Calculated properties

amorphous InGaZnO4, O atom (neighbours Ga at 1.86 Å (which has 4 O), Ga at 1.88 Å (4 O), Zn at 2.05 Å (5 O)), defect-free, quenched sample 1, 1 eV broadening, energy scale calibrated to ZnO's measured peak; r2SCAN with half a core hole (remark: not checked against measurements; a learned potential made the glass); peak cross-section of the O K-edge absorption (1st of 3 peaks) 1.04 Mb; peak cross-section of the O K-edge absorption (2nd of 3 peaks) 0.96 Mb; peak cross-section of the O K-edge absorption (3rd of 3 peaks) 0.87 Mb
amorphous In-Ga-Zn-O (In:Ga:Zn = 1:3:2), O atom (neighbours Ga at 1.86 Å (which has 4 O), Ga at 1.87 Å (4 O), Zn at 2.16 Å (4 O), Zn at 2.33 Å (4 O)), lower-energy rearrangement of defect-free quenched sample 2, with a broadening of 1 eV, photon energies calibrated to the peak measured for ZnO; LAK with a full core hole on r2SCAN geometries (remark: not checked against measurements; a learned potential made the glass); peak cross-section of the O K-edge absorption (1st of 3 peaks) 1.23 Mb; peak cross-section of the O K-edge absorption (2nd of 3 peaks) 1.10 Mb; peak cross-section of the O K-edge absorption (3rd of 3 peaks) 0.38 Mb